First-principles data

According to transition-state theory on PBEsol, one Mg adatom at the triangular-microfaceted B step of the Pd(111) surface (remark: the same calculation in r2SCAN+rVV10 missed its lab check on barriers; the program warned about an electronic state) has a terrace diffusion hop rate per path at 25 °C of 1e+11 s⁻¹.